Calculated properties

PBEsol predicts that the (101) surface of ScAlN2 (I41/amd) (7.7 Å film) has a calculated Eg (direct) of 1.627 eV. r2SCAN+D3(BJ)-ATM gives YScInN3 (Imm2) an E_f of -1.4 eV/atom. PBEsol predicts that a (010)-oriented Pt2GeSi surface (Pmc21) (18.3 Å thick) (remark: doubtful: it includes the strain energy of another functional's geometry) has a surface energy per unit area of 2.0 J m-2. r2SCAN gives a P substitutional on S (P_S) in a sheet of InS (P doping level: 12.5%) (remark: doubtful) an EA of 5.9 eV.